We ran transition-state theory on optB88-vdW//r2SCAN+rVV10 on Mo(CO)6 adsorbed on a full inhibitor layer of 1,2,4-triazole (bound by triazole → C2H2N3* + ½ H2; 5.6 per nm²), less one molecule per cell, on bare TiN(100) (1.78 nm² cell) (remark: not checked against measurements; with estimated vibrations) and found that its Arrhenius activation energy of molecular desorption (250 °C) is 0.87 eV, its log10 of the rate constant of molecular desorption in s⁻¹ (150 °C) is 6.1, its log10 of the rate constant of molecular desorption in s⁻¹ (250 °C) is 8.1 and its log10 of the rate constant of molecular desorption in s⁻¹ (350 °C) is 9.4. When tetrakis(dimethylamido)hafnium adsorbed on a full inhibitor layer of p-toluidine (bound by toluidine + OH* → C7H8N* + H2O; 4.2 per nm²), less one molecule per cell, on amorphous HfO2 with 6.7 OH/nm² (supercell area of 1.19 nm²) is calculated with transition-state theory on optB88-vdW//r2SCAN+rVV10 (remark: not checked against measurements; one patch of a glass that a learned potential made; with estimated vibrations), the Arrhenius activation energy of molecular desorption (250 °C) is 1.06 eV, the log10 of the rate constant of molecular desorption in s⁻¹ (150 °C) is 6.4, the log10 of the rate constant of molecular desorption in s⁻¹ (250 °C) is 8.9 and the log10 of the rate constant of molecular desorption in s⁻¹ (350 °C) is 10.5.